Computed values

GeSi4C5 in No. 160
functional: GFN1-xTB (tight binding)
c13: 84.06 GPa
c33: 422.6 GPa
c44: 116.0 GPa

hcp Ir in P63/mmc
functional: DFT-PBEsol
c13: 257.8 GPa
c33: 668.9 GPa
c44: 107.6 GPa

Rb4HCl3 in No. 123
functional: DFT-PBEsol
c13: 5.08 GPa
c33: 36.89 GPa
c44: 5.35 GPa
Poisson's ratio (Hill): 0.274
isotropic aggregate VP: 3.120 km s⁻¹
polycrystalline transverse sound velocity: 1.742 km s⁻¹

Al3As2Sb in No. 119
functional: DFT (LDA)
c13: 49.64 GPa
c33: 100.8 GPa
c44: 48.77 GPa
Poisson's ratio (Hill): 0.260
empirical-model Hv: 5.806 GPa
isotropic aggregate VP: 5.428 km s⁻¹